Compound, Case, Theory, Remark, Result
amorphous oxide of Ga and Zn in the atomic ratio 5:1, "O atom (bonded to 3 Ga; 3.49 Å from the defect) at interstitial H (charge -1; as a hydroxyl; nearest metals Zn at 2.5 Å, Ga at 2.5 Å, Ga at 2.5 Å, Ga at 2.6 Å and Ga at 2.8 Å)", r2SCAN meta-GGA, "not checked against measurements; a learned potential made the glass; metals trap two of the electrons; includes a lasting rearrangement of the glass; without the cell's charged background, about 0.2 eV higher per unit of positive charge; with the core hole its sign may differ", initial-state contribution to the O 1s binding energy shift from the average over O atoms in the defect-free film -0.08 eV; defect-induced initial-state shift in the O 1s binding energy of the same atom -0.52 eV
amorphous oxide of Ga and Zn in the atomic ratio 2:1, "Zn atom (bonded to 4 O at 1.90 to 2.25 Å), defect-free, quenched sample 6", r2SCAN with semicore states, such values missed their lab check; a learned potential made the glass, ⁶⁷Zn quadrupolar coupling constant C_Q 48.9 MHz